L10 FeNi (P4/mmm, No. 123), (110) surface, thickness t = 7.0 Å | DFT (PBEsol) | γ_surf: 2.78 J m⁻²
HfPtSi (Pnma, No. 62), (110) surface, thickness t = 5.0 Å | DFT (PBEsol) | γ_surf: 2.24 J m⁻²